Computed values

crystal & space group & case & functional & remark & formation enthalpy [eV per atom] \\
\hline
RbLaSn2O6 & #121 & - & RPBE & doubtful: it includes the strain energy of another functional's geometry & -1.81 \\
ordered Cd0.75Zn0.25Te & #6 & - & DFT-r2SCAN & - & -0.55 \\
AlB3Sb4 & #187 & - & PET-OMat-S (machine-learned potential) & doubtful: it includes the strain energy of another functional's geometry & 0.98 \\
lanthanum yttrium oxide & #156 & - & DFT-r2SCAN & doubtful: it includes the strain energy of another functional's geometry & -3.71 \\
AlCNi3 & #221 & - & MACE-MPA-0 (machine-learned potential) & - & -0.20 \\
Li7MnAs4 & P-42m & - & DFT-PBE & - & -0.50 \\
ordered Bi2Se1.5S1.5 & - & 2D slab & r²SCAN+rVV10 & doubtful: it includes the strain energy of another functional's geometry & -0.25 \\
WZrS3Se & - & 2D slab & MACE-MPA-0 (machine-learned potential) & - & -1.02 \\